Simulation summary

Within r2SCAN+rVV10, the CoAl (110)/rutile-structured IrO2 (110) interface (remark: this method failed its lab check) is found to have a work of separation W_sep of 3.05 J m-2, an adhesion energy W_ad (capped at twice the metal's surface energy) of 3.05 J m-2 and a contact angle of 82 °.
I4/mmm TiAl3(001) on P-1 Mg2V2O7(001) was studied in r2SCAN+rVV10 (remark: this method failed a lab check: work of separation), where its work of separation W_sep equals 1.77 J m-2.